MoSi2 (I4/mmm), S trapped at a vacancy of Si, S next to 5 Mo and 9 Si, including the vacancy's formation, S taken from S2 gas, removed Si referred to the pure element by r²SCAN+rVV10 on rescaled r²SCAN geometries (remark: not checked against measurements; vacancy energies converge slowly with the cell's size in this crystal) → solution energy without ZPE correction 0.84 eV, heat of solution with the ZPE correction calculated in r2SCAN 0.87 eV
amorphous ZrO2 on amorphous Al2O3, O atom (bonded to 4 Zr at 2.18 to 2.44 Å; 4.6 Å from the defect's centre; 5.4 Å into the amorphous ZrO2 from the other interface) at an O vacancy (charge +1; spin moment 1 μB; 5.6 Å into the amorphous ZrO2 from the interface) in a stack by HSE06 hybrid DFT (remark: one small model of the interface; includes a wider rearrangement of the stack) → O IAO charge (ground state) -0.85 e
α-cristobalite SiO2(101) with 4.9 single Si-OH groups per nm², reaction O-Fe(C5H5)* + HCOOH → O-Fe(O2CH)* + CpH (co-reactant's ligand exchange; following O-H* + FeCp2 → O-Fe(C5H5)* + CpH; the grafted Fe is bonded to one O and one OH of the surface), slab model with a 1.63 nm² lateral cell by r²SCAN+rVV10 → Bader charge of the reacting Fe atom at the transition state 1.39 e, Bader charge of the reacting H atom at the transition state 0.43 e
the gas-phase protolysis HfH2(CH3O)2 + H2 → HfH3(CH3O) + CH3OH by ωB97M-V//ωB97X-D3(BJ) (remark: this method missed its lab check on activation energies; the saddle lies below the separated products) → activation enthalpy ΔH‡ at 298 K for the singlet pathway from isolated reactants 139.1 kJ/mol
GaN, zinc–vacancy defect pair (Zn_Ga–V_N), charge +1, spin 1/2, about Cs symmetry, nucleus: Ga with 4 N at 1.93 to 2.00 Å, 5.28 Å from the atom with the most spin, mean of 2 alike by HSE06 hybrid DFT (remark: this charge is never the stable one; rough, as it's sensitive to the k-mesh; the isotropic part lacks core polarization) → ⁶⁹Ga isotropic hyperfine coupling 19.0 MHz, axial hyperfine coupling constant b of ⁶⁹Ga (with A∥ = a + 2b) 1.65 MHz
YAG (Y3Al5O12) (Ia-3d), interstitial B by r2SCAN meta-GGA (remark: this charge state isn't settled) → B–O nearest-neighbour bond length for charge -2 1.49 angstrom, B–O nearest-neighbour bond length for charge -3 1.55 angstrom
reaction AlH3(N(CH3)3)* → AlH2(N(CH3)3)* + H* on Al/Ir-terminated IrAl(110) precovered with 9.8 F per nm², slab area 1.02 × 10⁻¹⁴ cm² per cell by harmonic transition-state theory on optB88-vdW//rev-vdW-DF2 (remark: the same calculation in rev-vdW-DF2 missed its lab check on clean surfaces' barriers; the layer has a lower arrangement that the search missed; the surface itself rearranges; counts from the reactant's rearranged layer; the top may be too high, as its layer is in a higher form than the reactant's; the search may have missed a lower arrangement of the layer; may include a further rebuilding of the surface; may be too fast, as any rise to the separated fragments isn't counted) → base-10 logarithm of the reaction probability per incident gas molecule at 300 °C, if not blocked by the layer 0.0
amorphous In-Ga-Zn-O (In:Ga:Zn = 4:2:3), O atom (bonded to 2 In and 2 Ga; to 2 In and 1 Ga without the defect; 2.90 Å from the defect) at an O vacancy holding one H (charge -1; as H on metal; the missing O was bonded to 1 In, 1 Ga and 2 Zn; nearest metals Ga at 1.7 Å, Zn at 1.9 Å, Zn at 1.9 Å, In at 2.6 Å and Ga at 3.2 Å) by r2SCAN meta-GGA (remark: such values missed their lab check; a learned potential made the glass; metals trap two of the electrons, and in HSE06 such forms are almost never as stable as charge +1) → ¹⁷O quadrupole coupling C_Q (eQV_zz/h) 2.70 MHz, asymmetry parameter η of the electric field gradient tensor 0.70
alpha-Al2O3 (R-3c), platinum at the aluminum position, spin magnetic moments of 1 and 0 μB in charge states -2 and -3, respectively by HSE06 hybrid DFT (remark: one charge is never the lowest (negative U); such values missed their lab check) → E_rel (q = -2, from the q = -3 geometry) 1.56 eV, HR factor, q = -2, starting at the q = -3 geometry 58, effective phonon energy at charge -2, -2/-3 configuration coordinate 22 meV, E_rel (q = -3, from the q = -2 geometry) 1.61 eV, HR factor, q = -3, starting at the q = -2 geometry 51, effective phonon energy at charge -3, -2/-3 configuration coordinate 25 meV
gaseous Te(NMe2), name: (dimethylamido)tellurium by binary-encounter-Bethe (BEB) theory on G0W0 levels//ωB97X-D3(BJ) (remark: not checked against measurements) → k_iz (Maxwellian, T_e = 2 eV) 1.3e-15 m³/s, k_iz (Maxwellian, T_e = 3 eV) 6.8e-15 m³/s, k_iz (Maxwellian, T_e = 5 eV) 3.1e-14 m³/s, k_iz (Maxwellian, T_e = 10 eV) 1.3e-13 m³/s
amorphous In-Ga oxide (In:Ga = 3:1), O atom (bonded to 3 In; 2.93 Å from the defect) at an O vacancy holding one H (charge +1; as H on metal; the missing O was bonded to 3 In and 1 Ga; nearest metals In at 2.1 Å, In at 2.1 Å, Ga at 2.4 Å, In at 2.6 Å and In at 3.6 Å) by LAK on r²SCAN geometries (remark: such values missed their lab check; a learned potential made the glass) → ¹⁷O quadrupole coupling C_Q (eQV_zz/h) 4.70 MHz
interstitial O in loosely packed, low-density amorphous InGaZnO4 (5.53 g/cm³), where the defect of charge 0 is a peroxide species, each O coordinated to Ga and In, the first at 1.94 and 2.19 Å, the second at 2.02 and 2.14 Å, respectively by HSE06 hybrid DFT (remark: a learned potential made the glass; not checked against measurements, and a related check on crystals missed; the RPA puts such levels lower in energy; one site in one model) → E_CBM - E(0/-2) 1.13 eV
first transition state in the aqueous cleavage of the Si-O bond of Si-OH at a corner of the cage Si4O6, whose other corners bear H (a cluster model of SiO2) by H3PO4, 3 further explicit waters, etchant at 1 mol/L, associative path; at this point: Si-O forms by B3LYP-D4/C-PCM → abs(ν_imag) 106 1/cm
gas-phase ion-pair formation e⁻ + Co(CO)2(NO)(NMe3) → Co(CO)(NO)(NMe3)⁻ + CO⁺ + e⁻ by PBE0-D3(BJ)//ωB97X-D3(BJ) (remark: not checked against measurements) → thermochemical onset at 0 K 14.86 eV
m-HfO2, sulfur–vacancy defect pair (S_O–V_O), 3-fold Hf-coordinated O site (mean distance 2.08 Å) and 3-fold Hf-coordinated O site (mean distance 2.08 Å), total magnetic moment 0 μB for q = 0 and 1 μB for q = -1, metastable configuration for q = 0 by HISS (remark: one charge is never the lowest (negative U); the host also self-traps holes; such values missed their lab check) → vertical photoluminescence energy for hole capture at charge -1 5.11 eV
Al(N(CH3)2)3 adsorbed on Al/Ni-terminated NiAl(110) precovered with 21.9 Ni per nm², slab area 1.64 × 10⁻¹⁴ cm² per cell by rev-vdW-DF2 (remark: this method missed its lab check on clean surfaces; the program warned about an electronic state) → adsorption energy, with more negative values meaning stronger binding -3.59 eV, E_ads − E_ads(clean surface), positive if weaker -1.02 eV